First-principles data

crystal; system; method; remark; isotropic ⁶⁹Ga hyperfine coupling a [MHz]; axial ⁶⁹Ga hyperfine coupling b (A∥ = a + 2b) [MHz]
monoclinic Ga2O3; zinc atom occupying a gallium lattice site adjacent to hydrogen in an interstitial position, charge +1, spin 1/2, on the Ga site with 4 O at a mean 1.84 Å, about C1 symmetry, nucleus: Ga with 4 O at 1.81 to 1.86 Å, 3.3 Å from the atom with the most spin; DD-PBE0 on HSE06 geometries; the isotropic part lacks core polarization; -26.0; 0.47
hexagonal GaN; indium atom occupying a gallium lattice site adjacent to the gallium vacancy, charge -1, spin 1, about Cs symmetry, nucleus: Ga with 4 N at 1.85 to 1.98 Å, 3.3 Å from the atom with the most spin, mean of 2 alike; r2SCAN on HSE06 geometries; "the isotropic part lacks core polarization; in a test radical the isotropic part was over 25% off the all-electron value"; -11.5; 0.43